{"formula": "NaInGeS3", "sg": "#11", "xc": "r2SCAN+rVV10", "theoretical bandgap [eV]": 1.31}
{"formula": "Bi5Fe2O12", "sg": "#12", "xc": "r2SCAN+U", "bulk/shear modulus ratio": 2.80, "longitudinal acoustic velocity [km/s]": 4.75, "transverse sound velocity [km/s]": 2.34, "mean sound velocity v_m [km/s]": 2.62, "Debye temperature θ_D [K]": 327, "glass limit of κ_lat [W m-1 K-1]": 0.92}
{"formula": "La2Zn3In", "sg": "#69", "xc": "r²SCAN", "ρλ along the worst axis [×10⁻¹⁶ Ω m²]": 28.2, "current spin polarization [%]": 22}
{"formula": "C8H20N6NiS2", "sg": "#2", "xc": "r2SCAN+rVV10", "bulk/shear modulus ratio": 2.66, "longitudinal acoustic velocity [km/s]": 3.78, "transverse sound velocity [km/s]": 1.89, "mean sound velocity v_m [km/s]": 2.12, "Debye temperature θ_D [K]": 306, "glass limit of κ_lat [W m-1 K-1]": 0.99}
{"formula": "Sc5Pd4Au", "sg": "#123", "xc": "r²SCAN", "ε′(633 nm)": -4.6, "imaginary permittivity ε″ at 633 nm": 5.0}
{"formula": "Sr2Ca", "sg": "#139", "xc": "r²SCAN", "Fermi-level DOS projected onto Sr 4d orbitals (per eV per Sr atom)": 0.69, "Fermi-level DOS projected onto Ca 3d orbitals (per eV per Ca atom)": 0.44}
{"formula": "C11H12CuMoN2O9P2", "sg": "#2", "xc": "r2SCAN+rVV10", "absolute value of eQV_zz/h at the molybdenum nucleus [MHz]": 4.04, "highest Mo NQR frequency [MHz]": 1.16}
{"formula": "CrRh", "sg": "Cmmm", "xc": "r²SCAN", "Fermi-level DOS projected onto Cr 3d orbitals (per eV per Cr atom)": 0.76, "Fermi-level DOS projected onto Rh 4d orbitals (per eV per Rh atom)": 0.62}
{"formula": "SrMg2Si2", "sg": "#139", "xc": "r²SCAN", "second-order elastic constant C11 [GPa]": 119, "second-order elastic constant C12 [GPa]": 17.3, "second-order elastic constant C13 [GPa]": 29.3, "second-order elastic constant C33 [GPa]": 116, "second-order elastic constant C44 [GPa]": 46.7, "second-order elastic constant C66 [GPa]": 33.8}
{"formula": "Ba4GdSbO8", "sg": "#65", "xc": "HSE06", "theoretical bandgap [eV]": 4.48}
{"formula": "C13H24N2O", "sg": "#13", "xc": "r2SCAN+rVV10", "electron DOS effective mass [m0]": 3.9, "effective density of states in the conduction band at 300 K [per cm³]": 1.9e+20, "ΔE to next CB [eV]": 0.12, "hole effective mass [m0]": 7.4, "hole density-of-states effective mass [m0]": 6.9, "valence-band effective DOS at 300 K [per cm³]": 4.5e+20}
{"formula": "TlP2", "sg": "P21/c", "xc": "r2SCAN shifted to the HSE06 gap + SOC", "n(0)": 3.72, "high-frequency dielectric constant": 13.8, "real part of the complex refractive index at 589 nm": 4.50, "static electronic birefringence": 0.382, "birefringence at a wavelength of 589 nm": 0.571, "optical absorption edge at 1 μm⁻¹ (direct transitions only) [eV]": 0.86}
{"formula": "C5H6O4", "sg": "P-1", "xc": "r2SCAN + SOC", "hole-band spin splitting [meV]": 0.00, "valence-band spin-splitting strength α_v [eV Å]": 0.00, "conduction band spin-splitting energy [meV]": 0.00, "SOC-induced spin-splitting parameter α (conduction band) [eV Å]": 0.00}
{"formula": "Ta4GaC2", "sg": "#63", "xc": "r²SCAN", "ε′(633 nm)": 3.4, "imaginary permittivity ε″ at 633 nm": 25}
{"formula": "Cu6Au", "sg": "#166", "xc": "r²SCAN", "reflectivity (450 nm) [%]": 61, "reflectivity (550 nm) [%]": 69, "reflectivity (633 nm) [%]": 75, "reflectivity (650 nm) [%]": 78}
{"formula": "ZrMnNi4", "sg": "F-43m", "xc": "r²SCAN", "volume-specific absorption cross-section σ_abs/V of a small sphere in H₂O (400–700 nm) [μm²/μm³]": 16, "volume-specific absorption cross-section σ_abs/V of a small sphere in H₂O (700–1350 nm) [μm²/μm³]": 2.9}
{"formula": "C5H7CdCl2N3O3", "sg": "P-1", "xc": "r2SCAN+rVV10 shifted to the HSE06 gap", "refractive index at 589 nm in a direction 33° from the a axis": 1.62, "refractive index at 589 nm at 35° to the c axis": 1.90, "refractive index at 589 nm at 56° to the c axis": 2.06}
{"formula": "ScB12C2", "sg": "#74", "xc": "r²SCAN", "average Bader volume of Sc [Å3]": 9.9, "average Bader volume of B [Å3]": 6.3, "average Bader volume of C [Å3]": 11.7}
{"formula": "CaIn5", "sg": "#71", "xc": "r²SCAN", "bulk modulus [GPa]": 43}
{"formula": "ZnCoO3", "sg": "#15", "xc": "HSE06", "max. abs. magnetic moment per Co atom (within atomic spheres) [μB]": 0.88}
{"formula": "Ti3FeIr2Ga2Al", "sg": "#38", "xc": "r²SCAN", "magnitude of the spin contribution to the iron magnetic moment in the presence of SOC [μB]": 2.18, "net spin moment μ_S from a spin-orbit calculation [μB per formula unit]": 1.81}
{"formula": "C8H10K2N2Zn", "sg": "#15", "xc": "r2SCAN+rVV10", "bulk modulus [GPa]": 11}
{"formula": "Y4MgS5", "sg": "#87", "xc": "r²SCAN", "interband contribution to ε_2 at 0.5 eV": 48, "interband contribution to ε_2 at 0.75 eV": 40, "interband contribution to ε_2 at 1 eV": 20, "interband contribution to ε_2 at 1.25 eV": 9.0, "interband contribution to ε_2 at 1.5 eV": 5.6, "interband contribution to ε_2 at 2 eV": 3.3}
{"formula": "La3RuGa2", "sg": "Pnma", "xc": "r²SCAN", "g(E_F) [per eV per atom]": 0.99}
{"formula": "ZnAlMoO4", "sg": "#63", "xc": "r2SCAN+U", "magnetization M [μB per atom]": 0.00}
{"formula": "Ta4Nb2C3As3", "sg": "C2/c", "xc": "r²SCAN", "theoretical E_g^SOC [eV]": 0.00}
{"formula": "ZrTiRu", "sg": "P4/nmm", "xc": "r²SCAN", "reflectivity (450 nm) [%]": 55, "reflectivity (550 nm) [%]": 55, "reflectivity (633 nm) [%]": 56, "reflectivity (650 nm) [%]": 57}
{"formula": "Mg2TaWO6", "sg": "#146", "xc": "r2SCAN+U", "shear modulus [GPa]": 88.4, "modulus of elasticity [GPa]": 229, "Poisson ratio (ν)": 0.29, "ρ_calc [g/cm³]": 7.60, "bulk modulus (K) [GPa]": 185, "A^U": 0.42}
{"formula": "KCaNdCl6", "sg": "P-31c", "xc": "r2SCAN+rVV10", "in-plane (ab) hole effective mass [m0]": 13, "m_h* along c [m0]": 1.8}
{"formula": "C10H10N2O4", "sg": "P-1", "xc": "r2SCAN+rVV10", "shortest H–N distance [angstrom]": 1.02, "shortest C–H distance [angstrom]": 1.09, "shortest C–N distance [angstrom]": 1.16, "shortest C–O distance [angstrom]": 1.22, "d_NN(C–C) [angstrom]": 1.37}
{"formula": "Ca2Cu7Al3", "sg": "#10", "xc": "r²SCAN", "Fermi-level DOS projected onto Ca 3d orbitals (per eV per Ca atom)": 0.47, "Fermi-level DOS projected onto Cu 3d orbitals (per eV per Cu atom)": 0.11, "Fermi-level DOS projected onto Al 3p orbitals (per eV per Al atom)": 0.65}
{"formula": "TlCaMnCl5", "sg": "#15", "xc": "r2SCAN+U+rVV10 shifted to the HSE06 gap", "refractive index at 589 nm at 25° to the c axis": 1.77, "refractive index at 589 nm in a direction 47° from the a axis": 1.80, "n_b(589 nm)": 1.81}